First-principles data

When BaCu8P4 (space group I4/m) (r2SCAN structure) is calculated with hybrid DFT (HSE06), the ⟨vF⟩ is 6.20 ×10⁵ m/s.
When YMg4Cu (space group Cmmm, orthorhombic) (r2SCAN structure, axes c < a < b) is calculated with r2SCAN with spin–orbit coupling, the ⟨vF⟩ is 5.28 ×10⁵ m/s.